Computed values

[PBEsol+DMFT] Cr4AgZnS8 (F-43m): largest lasting moment of a d shell in the paramagnet = 2.982 μB, largest instantaneous moment of a d shell = 3.234 μB
[r²SCAN] Li2NiO6I (R3), neutral Li-on-I antisite, 40-atom cell, from the pure elements (remark: doubtful): defect formation energy = 1.94 eV
[r2SCAN+rVV10] CaSn₂Se₃ (calcium tin selenide) (C2/m, no. 12), (010) facet, thickness t = 12.7 Å: electron affinity = 4.34 eV
[r2SCAN+rVV10] HfTe2 (P63mc), neutral Te interstitial, 24-atom cell: density of states within about 0.4 eV of the Fermi level = 0.360 states/eV per atom
[HSE] Fr₂Se (francium selenide), thin (110)-oriented layer, about 15 Å thick, with rubidium in place of the outermost francium: calculated band gap = 2.02 eV
[r²SCAN] CaPtN (P42/mmc), neutral N vacancy, 24-atom cell: density of states within about 0.4 eV of the Fermi level = 0.270 states/eV per atom
[GGA-PBEsol] Ga₃In₅P₄As₄ (Cm, no. 8), neutral vacancy on the gallium sublattice (V_Ga) (site 3 of 3), 32-atom supercell, referenced to the pure elements (remark: doubtful): defect formation energy = 3.41 eV
[LDA] CuGaAl (P4/nmm), (100) surface, 22.4 Å film: work function = 4.72 eV
[r2SCAN+D3(BJ)] GaIn₂Te₂Se (I4mm, no. 107), neutral selenium-on-tellurium antisite (Se_Te) (next to 1 Ga and 5 In), 30-atom simulation cell: density of states within about 0.4 eV of the Fermi level = 0.412 states/eV per atom
[MS-B86bl] AuIn8 (I4/mmm), (100) surface, 9.8 Å film: calculated band gap = 0.00 eV
[HSE] ferric oxide (R3̄c, no. 167), beryllium-on-iron substitution (Be_Fe), Be doping level: 12.5%: net spin moment of the cell = 12 μB, largest spin moment on one atom = 4.165 μB
[r²SCAN] WRb₂ClBr₅ (I4mm, no. 107): energy of formation = -1.35 eV per atom